Simulation summary

According to DFT-HSE06, substitutional As on the Ga site near the interface of In0.5Ga0.5As grown pseudomorphically on InP(001) (5.2 Å deep in In0.5Ga0.5As, measured from interface 1, 4-fold coordinated by As) (remark: one site in one model; shallow levels aren't counted) has a preferred charge state in the p-type limit (Fermi level at the In0.5Ga0.5As VBM) of 2 e and a stable charge state at the CBM of In0.5Ga0.5As of 0.00 e.
According to TASK, an As vacancy near the interface of pseudomorphic In0.5Al0.5As on In0.5Ga0.5As(001) (6.6 Å into the In0.5Ga0.5As from interface 1, at a site bonded to 2 Ga + 2 In) (remark: one site in one model; shallow levels aren't counted) has a preferred charge state in the p-type limit (Fermi level at the In0.5Ga0.5As VBM) of 1 e and a stable charge state at the CBM of In0.5Ga0.5As of -1 e.